Crystal  Case  Functional  Remark  Minimum bond distance r_min(Co–C) [Å]  Distance from Co to its farthest bonded C neighbor [Å]  Bond distance R(Co–H) [Å]  Adsorbate–surface Co–N bond length [Å]  Height relative to the topmost heavy atom of the surface before adsorption [Å]
clean TiN(100) slab  Co atom (bonded to 3 C and H, and to N of the surface) of intact adsorbed CoCp(CO)2, adsorbed at an areal density of 0.86/nm²  r²SCAN+rVV10  partly dissociated, with a bond stretched by over 18%  1.73  2.28  1.80  1.93  1.8